Formula & Space group & System & Method & Remark & Result \\
\hline
monoclinic Co2CuRu3 & Pm, #6 & - & PBE & - & density of states N(E) averaged over approximately EF ± 0.2 eV 1.302 states/eV per atom; near-EF spin polarization -18.60 %; max. atomic spin moment ms 1.396 μB \\
cubic Cu2HgZr & Fm-3m, #225 & - & LDA & - & density of states N(E) averaged over approximately EF ± 0.2 eV 0.344 states/eV per atom; ⟨vF⟩ 5.668 10⁵ m/s \\
rhombohedral ordered Hf0.4Ti0.6N & R-3m, #166 & - & TPSS & - & density of states N(E) averaged over approximately EF ± 0.2 eV 0.402 states/eV per atom \\
trigonal NbSe2Te2W & P3m1, #156 & - & r²SCAN+rVV10 & - & density of states N(E) averaged over approximately EF ± 0.2 eV 0.522 states/eV per atom \\
tetragonal Al2CoCu & P4/mmm, #123 & pressurized to 2 GPa & PBEsol & - & density of states N(E) averaged over approximately EF ± 0.2 eV 0.470 states/eV per atom; ⟨vF⟩ 4.773 10⁵ m/s; near-EF spin polarization 2.63 %; max. atomic spin moment ms 0.330 μB \\
NiAs-type AuSn & - & sheared by +3% between the [0001] and [11-20] axes & r²SCAN & - & density of states N(E) averaged over approximately EF ± 0.2 eV 0.312 states/eV per atom; ⟨vF⟩ 11.73 10⁵ m/s; ΔE vs. the undeformed cell 1.517 meV per atom; τ 0.743 GPa \\
CaF2-type CoSi2 & - & - & LDA+SOC & - & density of states N(E) averaged over approximately EF ± 0.2 eV 0.341 states/eV per atom; ⟨vF⟩ 7.509 10⁵ m/s \\
MoReS4 & Pm & +0.5% uniaxial strain along [100] & r²SCAN+D3(BJ) & - & density of states N(E) averaged over approximately EF ± 0.2 eV 0.501 states/eV per atom; ΔE vs. the undeformed cell 0.201 meV per atom; σ (uniaxial, tension positive) 0.706 GPa \\
rhombohedral SnTe & R-3m, #166 & same cell size and shape as PtTe & PBE+D3(BJ) & doubtful & density of states N(E) averaged over approximately EF ± 0.2 eV 0.200 states/eV per atom \\
trigonal C3Nb2Ta & P-3m1, #164 & same cell size and shape as TaNb2N3 & LDA (VWN) & - & density of states N(E) averaged over approximately EF ± 0.2 eV 0.329 states/eV per atom \\
trigonal CSnTaTi & P3m1, #156 & - & PBEsol & - & density of states N(E) averaged over approximately EF ± 0.2 eV 0.795 states/eV per atom \\
rhombohedral AgAlLi4Pt2 & R-3m, #166 & - & PBEsol & - & density of states N(E) averaged over approximately EF ± 0.2 eV 0.270 states/eV per atom \\